With DD-PBE0 on HSE06 geometries, we obtain for Cr on Hf's site in monoclinic HfO2 (P21/c) (charge 0, spin 1, about C1 symmetry) a net spin on all the Cr atoms of 2.06 electrons, a net spin on all the Hf atoms of 0.02 electrons and a net spin on all the O atoms of -0.08 electrons.